Mg₂₀Sb₁₃ in P1̄ by r2SCAN+rVV10 → mass density 3.72 g/cm³, signed distance to the hull of all other phases (positive above) 68 meV/atom, cohesive energy 2.62 eV per atom
Ca₂Mg₂Zn₄As₂Te₃Se₂ in R3m by r2SCAN+rVV10 → mass density 4.97 g/cm³, signed distance to the hull of all other phases (positive above) 110 meV/atom, cohesive energy 3.21 eV per atom
BaThSbS in P4/nmm by r2SCAN+rVV10 → mass density 6.76 g/cm³, signed distance to the hull of all other phases (positive above) 18 meV/atom, cohesive energy 5.36 eV per atom, total density of states (TDOS) at EF 0.45 per eV per atom
K2Bi2Ti3O10 in Aea2 by r2SCAN+rVV10 → mass density 5.93 g/cm³, signed distance to the hull of all other phases (positive above) 4 meV/atom, cohesive energy 5.53 eV per atom
CsAgTeSe₂ in C2/m by r2SCAN+rVV10 → mass density 5.55 g/cm³, signed distance to the hull of all other phases (positive above) 21 meV/atom, cohesive energy 2.93 eV per atom
BaNb₂O₃ in I4/mmm by r2SCAN → mass density 6.64 g/cm³, signed distance to the hull of all other phases (positive above) 187 meV/atom, cohesive energy 6.31 eV per atom, total density of states (TDOS) at EF 0.35 per eV per atom
MoSeS in P3m1 by r2SCAN+rVV10 → mass density 5.93 g/cm³, signed distance to the hull of all other phases (positive above) 10 meV/atom, cohesive energy 4.77 eV per atom
PbHf₇Zr₈O₃₂ in I4̄2m by r2SCAN → mass density 8.25 g/cm³, signed distance to the hull of all other phases (positive above) 42 meV/atom, cohesive energy 7.38 eV per atom
AuGa₃₁As₈P₂₄ in R3m by r2SCANh → mass density 4.62 g/cm³, signed distance to the hull of all other phases (positive above) 38 meV/atom
Mo₃CP in Cmcm by r2SCAN → mass density 8.60 g/cm³, signed distance to the hull of all other phases (positive above) 111 meV/atom, cohesive energy 5.82 eV per atom, total density of states (TDOS) at EF 0.65 per eV per atom
KSrSiTe₃ in Cmce by r2SCAN → mass density 3.91 g/cm³, signed distance to the hull of all other phases (positive above) 7 meV/atom, cohesive energy 3.46 eV per atom
K₂BeTiO₄ in Pca2₁ by r2SCAN+rVV10 → mass density 3.02 g/cm³, signed distance to the hull of all other phases (positive above) 45 meV/atom, cohesive energy 5.49 eV per atom
BaB6 in Pm-3m by r2SCAN+rVV10 → mass density 4.34 g/cm³, signed distance to the hull of all other phases (positive above) -515 meV/atom, cohesive energy 6.23 eV per atom [experiment: density = 4.25 g/cm³ (X-ray density)]
Y₂ReO₆ in P4₂/mnm by r2SCAN → mass density 6.28 g/cm³, signed distance to the hull of all other phases (positive above) 92 meV/atom, cohesive energy 6.54 eV per atom
NiPt₂ in Pnma by r2SCAN → mass density 17.74 g/cm³, signed distance to the hull of all other phases (positive above) 23 meV/atom, cohesive energy 5.44 eV per atom, total density of states (TDOS) at EF 0.89 per eV per atom
Li₆Zr₂O₇ in C2/c by r2SCAN → mass density 3.57 g/cm³, signed distance to the hull of all other phases (positive above) -14 meV/atom, cohesive energy 5.49 eV per atom